First-principles data

According to r2SCAN, BaIrSbO6 in P312 has a cell parameter a of 5.304 Å, a lattice parameter c of 5.760 Å, a theoretical density of 6.476 g/cm^3, an average nearest-neighbour interatomic distance of 2.054 Å and a smallest interatomic separation of 1.969 Å.